DFT results

Compound & System & Method & Remark & Activation energy of the reaction from the adsorbed state, from the local Arrhenius slope at 250 °C [eV] & log10 of the first-order rate constant for reaction of the adsorbed species, in s⁻¹, at 250 °C & log10 kr (reverse reaction, kr in s⁻¹) at 250 °C & log10 γ (γ = reaction probability per collision) at 250 °C \\
\hline
amorphous SiO2 with 4.1 OH per nm² & reaction O-H* + Ru(EtCp)2 → O-Ru(EtCp)* + EtCpH (Ru(EtCp)2 = bis(ethylcyclopentadienyl)ruthenium) at a full inhibitor layer of methanesulfonic acid (bound by MeSO3H + OH* → CH3SO3* + H2O; 3.4 per nm²), less one molecule per cell,, 1.45 nm² cell, gas at 10 Pa & transition-state theory on HSE06-D3(BJ)//r2SCAN+rVV10 & not checked against measurements; from a constrained structure, not a true saddle; one patch of a glass that a learned potential made; the slab has a lower form; with estimated vibrations & 3.13 & -19.1 & 3.6 & -29.3 \\